[rev-vdW-DF2] (100) face of bare copper, ordered monolayer of the thiol C11H24S (R-SH → RS* + ½ H2, R = undecyl), 4.51 molecules/nm², 2 per cell (remark: not checked against measurements): work function of the surface without the monolayer = 4.81 eV